[r2SCAN+U] thallium plutonium oxide Tl4PuO5 (space group I4/m, tetragonal): volume = 19 Å³/atom